Computed values

Task: estimate the HISS result for SrRhGa (#129).
Answer: K0 39 GPa